First-principles data

With BEEF-vdW (VASP, free layers: 2, layers: 6), we obtain for O2 on a monolayer of Rh on Ru(0001), with oxygen at 1/4 ML an energy barrier for O₂ dissociation of 0.00 eV, a dissociative ΔE_ads of O₂ of -1.99 eV and a work function of the surface without the incoming O₂ of 5.79 eV.

Calculations on O2 on Ta(110), with oxygen at 1/4 ML with the mean of r²SCAN and BEEF-vdW yield an energy barrier for O₂ dissociation of 0.00 eV, a dissociative ΔE_ads of O₂ of -9.34 eV and a work function of the surface without the incoming O₂ of 4.60 eV.

With BEEF-vdW (VASP, free layers: 2, k points: 12, layers: 6), we obtain for O2 on Pt(111), bare an energy barrier for O₂ dissociation of 0.00 eV, a dissociative ΔE_ads of O₂ of -1.75 eV and a work function of the surface without the incoming O₂ of 5.86 eV.

With r²SCAN (our DFT code, free layers: 2, k points: 12, layers: 4), we obtain for O₂/Rh(111) with 3/8 ML coadsorbed oxygen (distant from the pair) an energy barrier for O₂ dissociation of 0.00 eV, a dissociative ΔE_ads of O₂ of -2.54 eV and a work function of the surface without the incoming O₂ of 6.04 eV.

Calculations on O₂ on bare Rh_ML/Ir(111) with r²SCAN (our DFT code, free layers: 2, k points: 12, layers: 6) yield an energy barrier for O₂ dissociation of 0.00 eV and a dissociative ΔE_ads of O₂ of -4.24 eV.

Calculations on O₂ on bare Pt_ML/Ir(111) with r²SCAN (VASP, free layers: 2, k points: 12, layers: 4) yield an energy barrier for O₂ dissociation of 0.60 eV, a dissociative ΔE_ads of O₂ of -1.24 eV and a work function of the surface without the incoming O₂ of 5.57 eV.

Calculations on O₂/Mo(110) with 3/8 ML coadsorbed oxygen (distant from the pair) with BEEF-vdW (VASP) yield an energy barrier for O₂ dissociation of 0.00 eV, a dissociative ΔE_ads of O₂ of -6.61 eV and a work function of the surface without the incoming O₂ of 5.37 eV.

Calculations on O₂ on the Os(0001) surface with 1/4 monolayer of preadsorbed oxygen with the mean of r²SCAN and BEEF-vdW yield an energy barrier for O₂ dissociation of 0.00 eV and a dissociative ΔE_ads of O₂ of -4.02 eV.

With the mean of r²SCAN and BEEF-vdW, we obtain for O₂ on the Ru(0001) surface with 1/2 monolayer of preadsorbed oxygen an energy barrier for O₂ dissociation of 0.00 eV, a dissociative ΔE_ads of O₂ of -3.63 eV and a work function of the surface without the incoming O₂ of 6.03 eV.

With the mean of r²SCAN and BEEF-vdW, we obtain for O₂/Ti(0001) with 3/8 ML coadsorbed oxygen (distant from the pair) an energy barrier for O₂ dissociation of 0.00 eV, a dissociative ΔE_ads of O₂ of -11.15 eV and a work function of the surface without the incoming O₂ of 4.47 eV.

Calculations on O2 on a monolayer of Pd on Rh(111), bare with the mean of r²SCAN and BEEF-vdW yield an energy barrier for O₂ dissociation of 0.41 eV, a dissociative ΔE_ads of O₂ of -1.50 eV and a work function of the surface without the incoming O₂ of 5.19 eV.

Calculations on O₂ interacting with a clean Pd(111) slab with HSE06 (VASP) yield an energy barrier for O₂ dissociation of 0.54 eV, a dissociative ΔE_ads of O₂ of -2.14 eV and a work function of the surface without the incoming O₂ of 5.37 eV.